Calculated properties

r2SCAN+SOC run on WRu2Ir [Ama2] finished: formation energy = -0.2 eV/atom
optPBE-vdW run on LaNi2Ga2 [I4/mmm] finished: formation energy = -0.6 eV/atom
PET-OMat-S+D3(BJ) (machine-learned potential) run on InAl2P2As [Imm2] finished: formation energy = -0.4 eV/atom
r²SCAN run on BaIn2O2 [I41/amd] finished: formation energy = -1.2 eV/atom
PBEsol run on Ra2YBiO6 [C2/m] finished: formation energy = -2.5 eV/atom
PET-OMat-S (machine-learned potential) run on Ni2Co3 [I4/mmm] finished: formation energy = 0.1 eV/atom
PBEsol run on NaRbTe [F-43m] finished: formation energy = -0.9 eV/atom
PBEsol run on A-type yttrium sesquioxide [P-3m1] finished: formation energy = -3.6 eV/atom; vs observed: Y2O3 (Ia-3): formation enthalpy -1905.3 kJ/mol (298 K)
r²SCAN run on Nb4InGaC2 [P-6m2] finished: formation energy = -0.6 eV/atom
r²SCAN run on HfTi3N4 [I4/mmm] finished: formation energy = -1.9 eV/atom
TM run on platinum monoboride [Pnma] finished: formation energy = 0.0 eV/atom
r²SCAN run on Ti2WAu [Ama2] finished: formation energy = -0.2 eV/atom
HSE06 run on ZrNiAs [P63/mmc] finished: formation energy = -1.0 eV/atom
r²SCAN run on Au7Cu [Fmmm] finished: formation energy = 0.0 eV/atom
N12 run on In6NP2As3 [P3m1] finished: formation energy = 0.0 eV/atom
HSE06 run on gold sesquioxide [Fdd2] finished: formation energy = 0.1 eV/atom; vs observed: formation enthalpy -3 kcal/mol
r²SCAN run on potassium hexafluorobromate(V) [R-3] finished: formation energy = -1.6 eV/atom
SevenNet-0 (machine-learned potential) run on KNCO [R3m] finished: formation energy = -1.1 eV/atom
LDA run on In5N2PAs2 [R3m] (remark: doubtful: it includes the strain energy of another functional's geometry) finished: formation energy = 0.0 eV/atom
HSE06 run on Ti4PtS5Se5 [P3m1] (remark: doubtful: it includes the strain energy of another functional's geometry) finished: formation energy = -1.2 eV/atom
SCAN run on SrRhZnAl2 [I4mm] (remark: doubtful: it includes the strain energy of another functional's geometry) finished: formation energy = -0.6 eV/atom
PET-OMat-S (machine-learned potential) run on LaTi2SnC [P4/mmm] finished: formation energy = -0.3 eV/atom
r²SCAN run on Ag2MnZrSe4 [Fmm2] finished: formation energy = -0.8 eV/atom
LDA run on Au2CdSiSe2Te2 [Fmm2] finished: formation energy = -0.1 eV/atom